rev-vdW-DF2//r2SCAN+rVV10 gives the reaction Ga(CH3)3(g) → Ga(CH3)2* + CH3* (dissociative adsorption; the two halves go to the two atoms of one dimer) at whichever two nearby dimer atoms give the lowest path (bare Si and bare Si) on 2×1-reconstructed clean Si(001) (surface supercell of 2.36 nm²) (remark: not checked against measurements) an adsorption energy before reaction (negative if bound) of -0.48 eV and a ΔE_rxn from the separated reactants to the product of -2.64 eV.
rev-vdW-DF2//r2SCAN+rVV10 gives the ligand transfer F* + Zn(CH3)2 → CH3* + ZnF(CH3), which hands CH3 to a top Si atom (originally bonded to 3 O and 1 F) on crystalline SiO₂ in the α-cristobalite form, (101) face, with 4.9 F atoms/nm² (cell area 1.63 nm²) (remark: not checked against measurements) an adsorption energy before reaction (negative if bound) of -0.26 eV, an overall reaction energy, separated reactants to separated products of 0.15 eV, a reaction energy from the separated reactants to the adsorbed products, before desorption of -0.21 eV and a desorption energy of the volatile product of 0.36 eV.